ordered W0.2Mo0.8S0.8Se1.2, Br substitutional on Se (Br_Se) (site 1 of 6) in a sheet, 1/12 substitution by MS1 (remark: doubtful) → electron work function 4.2 eV
CsAgTeS3 (space group P21/c), (001) facet, 12.2 Å thin film by vdW-DF3-opt1 → IP 4.6 eV
Rb2KAg3C6 (space group C2/m) by TM → volume 25 Å3/atom
ScZrBi, film, in (001) orientation,, roughly 8 angstroms thick, using the ordered phase's crystallographic axes by DFT (r2SCAN) → density of electronic states g(E) within roughly 0.2 eV on either side of the Fermi level 0.803 states/eV per atom